Within r²SCAN-L, RuIrGe2 (P4/mmm) (using the RuNiGe2 cell parameters) is found to have a N(E) within ~0.2 eV of EF of 0.619 states/eV per atom and an average band velocity magnitude at EF of 4.008 10⁵ m/s. TiIrAuCu (Pmmm) (using the TiIrRhCu cell parameters) was studied in r²SCAN+D3(BJ), where its N(E) within ~0.2 eV of EF equals 0.675 states/eV per atom, its average band velocity magnitude at EF equals 3.235 10⁵ m/s, its directionally averaged bare plasma frequency equals 4.182 eV and its direction-averaged ρλ equals 11.33 10⁻¹⁶ Ω m².